crystal, space group, theory, result
MnAgO3, Im-3, r²SCAN+U, absorptive part of the interband relative permittivity at 3 eV 7.1; absorptive part of the interband relative permittivity at 5 eV 4.3
Ga4CuPt, P4/mmm, r2SCAN, ρλ along the worst axis 10.4 ×10⁻¹⁶ Ω m²
TiNi2In5, I4/mmm, r2SCAN, mean Bader atomic volume of titanium 13.9 Å3; mean Bader atomic volume of nickel 14.0 Å3; mean Bader atomic volume of indium 20.5 Å3
Ir2Rh3Mo4, C2/m, r2SCAN, absorptive part of the interband relative permittivity at 0.5 eV 144; absorptive part of the interband relative permittivity at 0.75 eV 99; absorptive part of the interband relative permittivity at 1 eV 73; absorptive part of the interband relative permittivity at 1.25 eV 58; absorptive part of the interband relative permittivity at 1.5 eV 51; absorptive part of the interband relative permittivity at 2 eV 42
CsRbPaO4, I4mm, r2SCAN, size of the spin moment per oxygen atom with spin-orbit interaction included 0.00 Bohr magnetons
TaHfB3, Cmcm, r2SCAN, elastic tensor component C11 485 GPa; elastic tensor component C12 146 GPa; elastic tensor component C13 158 GPa; elastic tensor component C22 613 GPa; elastic tensor component C23 96.2 GPa; elastic tensor component C33 596 GPa
HeAs2O3, Fd-3m, r²SCAN+rVV10, VB1–VB2 splitting 0.00 eV
C16H16HgN2O8S2, P-1, r²SCAN+rVV10 shifted to the HSE06 gap, "optical absorption edge at 1 μm⁻¹ (direct transitions only) 3.88 eV; calculated onset–gap separation (E_onset − E_gap) 0.17 eV; optical absorption edge at 10 μm⁻¹ (direct transitions only) 4.45 eV; α_dir(589 nm) 0.00 per μm; ideal solar cell efficiency η (thickness L = 0.5 μm, direct absorption) 0.2 %"